Computed values

double perovskite Ba2MoNiO6 (Fm-3m) by CHGNet 0.3.0 (machine-learned potential) (remark: not the ground state) => longitudinal sound velocity vl (polycrystalline) 5.201 km/s, polycrystalline shear wave velocity 2.586 km/s, Debye temperature from elastic constants 360.6 K
Mn2Ir4InAl (P4/mmm, No. 123) by rVV10 => longitudinal sound velocity vl (polycrystalline) 4.621 km/s, polycrystalline shear wave velocity 2.280 km/s, Debye temperature from elastic constants 308.6 K
Mn5Al6 (Immm, No. 71) by DFT (r2SCAN) => longitudinal sound velocity vl (polycrystalline) 6.580 km/s, polycrystalline shear wave velocity 4.044 km/s, Debye temperature from elastic constants 549.0 K
Ni6Cu2Zn (Fmmm) by DFT (r2SCAN) => longitudinal sound velocity vl (polycrystalline) 5.685 km/s, polycrystalline shear wave velocity 2.969 km/s, Debye temperature from elastic constants 445.4 K
cubic caesium cadmium chloride by MACE-MPA-0 (machine-learned potential) => longitudinal sound velocity vl (polycrystalline) 3.392 km/s, polycrystalline shear wave velocity 1.870 km/s, Debye temperature from elastic constants 198.5 K
Ta7Ni (Pm-3) by SevenNet-0 (machine-learned potential) => longitudinal sound velocity vl (polycrystalline) 4.155 km/s, polycrystalline shear wave velocity 1.759 km/s, Debye temperature from elastic constants 227.3 K
Rb2NaNF6 (Fm-3m) by SevenNet-0 (machine-learned potential) => longitudinal sound velocity vl (polycrystalline) 4.542 km/s, polycrystalline shear wave velocity 2.530 km/s, Debye temperature from elastic constants 342.3 K
cubic rubidium cadmium chloride (Pm-3m, No. 221) by DFT-PBEsol => longitudinal sound velocity vl (polycrystalline) 3.900 km/s, polycrystalline shear wave velocity 2.019 km/s, Debye temperature from elastic constants 222.3 K
PdFe8Pt3 (P2/m, No. 10) by DFT (r2SCAN) => longitudinal sound velocity vl (polycrystalline) 4.665 km/s, polycrystalline shear wave velocity 2.030 km/s, Debye temperature from elastic constants 287.6 K
Ru2Pt2PdMn2Ni (C2/m, No. 12), same cell size and shape as Fe2Pt2PdMn2Ni by DFT (r2SCAN) => longitudinal sound velocity vl (polycrystalline) 4.750 km/s, polycrystalline shear wave velocity 2.310 km/s, Debye temperature from elastic constants 321.1 K
Au3Ge (Imm2, No. 44) by DFT-PBEsol => longitudinal sound velocity vl (polycrystalline) 2.943 km/s, polycrystalline shear wave velocity 1.035 km/s, Debye temperature from elastic constants 134.6 K
LiScRhPt (F-43m, No. 216) by PET-MAD-S 1.6 (machine-learned potential) => longitudinal sound velocity vl (polycrystalline) 4.315 km/s, polycrystalline shear wave velocity 2.178 km/s, Debye temperature from elastic constants 295.7 K